Calculated properties

Q: What does MACE-MPA-0 (machine-learned potential) give for Pb2SSe(100) surface (space group #31) (4.3 Å film)?
A: The surface energy is 0.2 J/m2.